We ran r2SCAN-L on Rh2Zn4GeSi [P-6m2] (remark: doubtful: the average over energy may be far from the value at the Fermi level itself, and can even change the other way) and found that its N(E) within ~0.4 eV of EF is 0.202 states/eV per atom.
When Ba2NiZn(11-20) [R3m] (6.5-Å-thick slab) is calculated with PBEsol, the E_vac − EF is 2.59 eV.
When the neutral Rh vacancy in Fe4RhPt [F-43m] (periodic cell with 24 atoms) is calculated with mBEEF, the N(E) within ~0.4 eV of EF is 0.618 states/eV per atom, the spin polarization P close to the Fermi level is -43.04 %, the net μ_spin per cell is 48.16 Bohr magnetons and the highest spin moment of any atom is 2.828 Bohr magnetons.
When Nb substituting for Ti in B19 TiPd [Pmma] (1 in 16) is calculated with PBEsol, the energy of substitution is 0.60 eV.
We ran optB88-vdW on a neutral H interstitial in ScRhIn5 [P4/mmm] (28-atom supercell, referenced to the pure elements) (remark: doubtful: it includes the strain energy of another functional's geometry) and found that its defect formation energy is 0.67 eV.
We ran HSEsol on a Mn atom occupying a Ru lattice site in rutile RuO2 (1-in-8 replacement) (remark: doubtful: the cells may be in different spin or electronic states, so their differences needn't come from the stated change) and found that its N(E) within ~0.4 eV of EF is 0.031 states/eV per atom and its net μ_spin per cell is 1 Bohr magnetons.
We ran r2SCAN on a Ga atom occupying a Zn lattice site (site 2 of 4) in Zn4S3Se [Pmc21] (1-in-16 replacement) and found that its cell parameter a is 3.879 Å, its b is 6.702 Å, its c-axis length is 12.70 Å, its average bond length at the dopant site (4 nearest neighbors) is 2.470 Å and its relative change in mean atomic volume is 1.427 %.
When Ru2IrO6 [P-3m1] is calculated with r2SCAN, the cell volume per atom is 9.4 Å3/atom.